Calculated properties

Task: estimate the HSE result for interstitial O in amorphous In-Ga-Zn oxide (In:Ga:Zn = 4:2:3) (at a site where it rests at charge 0 as a peroxide ion, with O bonded to Ga at 1.96 Å, In at 2.19 Å, and O bonded to In at 2.09 Å, Zn at 2.19 Å, In at 2.64 Å, Fermi level at the conduction band minimum, against ½O2) (remark: a learned potential made the glass; not checked against measurements, and a related check on crystals missed; one site in one model; includes a lasting rearrangement of the glass).
Answer: formation energy in charge state -2 -0.83 eV

Q: What does harmonic transition-state theory on rev-vdW-DF2 give for *AlClI → *AlI + *Cl on Al3Ta(110) (Al-terminated) (remark: this method missed its lab check on barriers)?
A: The 200 °C forward rate constant, log10(k/s⁻¹) is 7.1, the 300 °C forward rate constant, log10(k/s⁻¹) is 8.0 and the 400 °C forward rate constant, log10(k/s⁻¹) is 8.7.

Task: estimate the rev-vdW-DF2//PBE0-D3(BJ) result for the gas-phase reaction Al(CH3CH(CH2)CH3)Cl2 → Al(CH3CHCH2)Cl2 + CH3 (remark: not checked against measurements).
Answer: heat of reaction, ΔH, at 298 K 313.6 kJ/mol

Q: What does LAK on r²SCAN geometries give for an O atom (bonded to 2 In, 1 Ga and 1 Zn; 2.63 Å from the defect) at an O vacancy holding one H (charge -1; as H on metal; the missing O was bonded to 1 In, 1 Ga and 1 Zn; nearest metals Zn at 1.8 Å, In at 2.4 Å, Ga at 2.8 Å, In at 2.9 Å and Zn at 3.0 Å) in amorphous InGaZnO4 with a low mass density of 5.53 g cm⁻³ (remark: such values missed their lab check; a learned potential made the glass; metals trap two of the electrons, and in HSE06 such forms are almost never as stable as charge +1; includes a lasting rearrangement of the glass)?
A: The C_Q(¹⁷O) is -2.00 MHz.